HISS gives the (100) facet of orthorhombic ordered Mg0.75Zn0.25O in Imm2, #44 (3.5 Å thick film) an electron affinity of 2.13 eV. HLE16 gives a sheet of monoclinic ordered SnS0.5Se1.5 in Cm, #8 (1-layer) (remark: doubtful) an electron affinity of 6.24 eV. DFT (PBEsol) gives orthorhombic BiGa4Au3Sr2 in C222, #21 a DOS within ~0.4 eV of E_F of 0.376 states/eV per atom. hybrid DFT (HSE06) predicts that In substituting for Zn (In(Zn)) (site 2 of 2) in tetragonal Zn4BeS5 in I-4m2, #119 (1 out of 20) has a calculated width of the largest electronic gap close to E_F of 2.544 eV, a calculated gap between the highest occupied and lowest unoccupied levels of 0.572 eV, a total magnetic moment per cell of 1 μB and a maximum local spin moment of 0.253 μB. r2SCAN+D4+SOC predicts that monoclinic Al2Zn3Ag2 in C2/m, #12 has a DOS within ~0.4 eV of E_F of 0.306 states/eV per atom. r2SCAN+SOC predicts that the (11-20) surface of NaCrSe2 in R3m (3.7 Å film) has a γ_surf of 0.53 J/m2. hybrid DFT (HSE06) predicts that monoclinic ordered GaP0.5As0.5 in P2_1/m, #11 has a unit-cell parameter a of 6.818 Å, a lattice parameter b of 3.937 Å, a unit-cell parameter c of 6.906 Å, a ρ_calc of 4.653 g/cm³, an average nearest-neighbor distance ⟨d_NN⟩ of 2.355 Å and a β angle of the conventional unit cell of 109.2 deg. DFT (PBEsol) gives Sr12Ag3Pt in R-3 an atomic volume of 43.9 Å³ per atom. hybrid DFT (HSE06) predicts that orthorhombic ordered Al0.25In0.75P0.25As0.25Sb0.5 in Amm2, #38 has a hole effective mass (harmonic mean over directions) of 0.106 m_0 and an energy relative to the composition-weighted average of Al4PAsSb2 and In4PAsSb2 in their Amm2 forms of 20.55 meV per atom. DFT (PBEsol) gives a neutral Se vacancy (4-fold site) in a sheet of HfSe3 (32-atom cell) (remark: doubtful) a workfunction of 5.56 eV. hybrid DFT (HSE06) gives a neutral O vacancy (site 6 of 8) in Ag2Te3Mo3O16 in C2 (24-atom cell) a calculated gap between the highest occupied and lowest unoccupied levels of 2.115 eV, a total magnetic moment per cell of 2 μB and a maximum local spin moment of 0.863 μB. DFT (PBEsol) predicts that O substituting for F (O(F)) in cubic Cs4HF3 in Pm-3m, #221 (1 out of 12) has a substitution energy E_sub of 3.97 eV. vdW-DF3-opt1 predicts that a neutral missing Ti atom (v(Ti)) in orthorhombic W4NbTiN6 in Pmm2, #25 (48-atom cell, μ_i = μ_i(pure element)) (remark: doubtful: it includes the strain energy of another functional's geometry) has a ΔE_f of 2.29 eV. hybrid DFT (HSE06) gives cubic AlAuZr in F-43m, #216 an atomic volume of 20.6 Å³ per atom. DFT (r2SCAN) gives cubic Os3CoV4 in Im-3m, #229 (remark: doubtful: the reference from which the result counts may be unsound) an energy relative to the composition-weighted average of VCo and VOs in their Pm-3m forms of -46.32 meV per atom. DFT (r2SCAN) predicts that Hf substituting for Ta (Hf(Ta)) (site 1 of 2) in trigonal ordered TiTa0.5Nb0.5C in P3m1, #156 (doped with 25% hafnium) has a unit-cell parameter a of 3.096 Å, a unit-cell parameter c of 19.81 Å, a mean distance between the dopant and its 3 nearest neighbours of 2.249 Å and a per-atom volume change ΔV/V_0 of 1.027 %. DFT (r2SCAN) gives Si substituting for In (Si(In)) in monoclinic ordered In0.2Al0.8P in Cm, #8 (1 out of 5) a substitution energy E_sub of 1.36 eV. PBEsol+DMFT predicts that the (100) surface of KMoPO5Cl in P4/nmm (12.9 Å film) has a max. long-lived d moment (PM state) of 0.945 μB and a highest instantaneous on-site magnetic moment of the d electrons of 1.699 μB. r2SCAN+D3(BJ)-ATM+SOC predicts that the (100) facet of orthorhombic ordered Cd0.5Hg0.5S in Pna2_1, #33 (14.3 Å thick film) has an electron affinity of 4.79 eV. hybrid DFT (HSE06) predicts that monoclinic V3S4 in C2/m, #12 (remark: not the ground state) has a DOS within ~0.2 eV of E_F of 0.110 states/eV per atom, a spin polarisation near the Fermi level of 15.48 % and a maximum local spin moment of 2.073 μB. DFT (PBEsol) predicts that the (001) surface of SrPb2F6 in Immm (6.2 Å film) has a γ_surf of 0.32 J/m2. DFT (r2SCAN) gives Te substituting for Br (Te(Br)) in orthorhombic Li5NBr2 in Immm, #71 (1 out of 8) a total magnetic moment per cell of 1 μB and a maximum local spin moment of 0.246 μB. HSE03 gives SrMn2Si2 in Fmmm a calculated band gap E_g of 0.00 eV. TM predicts that Al substituting for Cu (Al(Cu)) in rhombohedral CuScO2 (1 out of 7) (remark: doubtful: it includes the strain energy of another functional's geometry) has a substitution energy E_sub of -0.96 eV. hybrid DFT (HSE06) predicts that the (10-10) facet of trigonal GaCo3Fe2 in P-3m1, #164 (10.3 Å thick film) (remark: doubtful: it includes the strain energy of another functional's geometry) has a γ_surf of 2.23 J/m2. SevenNet-0 (machine-learned potential) gives MnFe6PtNi8 in I4mm a B_0 of 155 GPa. r2SCAN+D3(BJ) gives I substituting for Se (site 1 of 5) in Nb2W2S3Se5 in Pm (1 in 10) a unit-cell parameter a of 5.793 Å, a lattice parameter b of 3.350 Å, a unit-cell parameter c of 12.82 Å, a mean distance between the dopant and its 3 nearest neighbours of 2.769 Å and a per-atom volume change ΔV/V_0 of 1.613 %. r2SCAN+SOC predicts that a neutral missing Zn atom (v(Zn)) in tetragonal ZnSc2Y in P4/mmm, #123 (32-atom cell, μ_i = μ_i(pure element)) (remark: doubtful: it includes the strain energy of another functional's geometry) has a ΔE_f of 1.76 eV. rev-vdW-DF2 predicts that the (101) facet of tetragonal Fe5Ta4Sc in P4/mmm, #123 (8.9 Å thick film) has a workfunction of 4.39 eV. DFT (r2SCAN) gives the (100) facet of tetragonal RhFeBaAs2 in I-4m2, #119 (6.0 Å thick film) a γ_surf of 0.85 J/m2. DFT (r2SCAN) predicts that Nb substituting for Zr (Nb(Zr)) in cubic InZr3C in Pm-3m, #221 (doped with 16.7% niobium) has a mean distance between the dopant and its 2 nearest neighbours of 2.144 Å and a per-atom volume change ΔV/V_0 of -2.394 %. hybrid DFT (HSE06) gives the (110) facet of monoclinic SnCu2Pd2 in C2/m, #12 (10.1 Å thick film) (remark: doubtful) a DOS within ~0.2 eV of E_F of 0.319 states/eV per atom.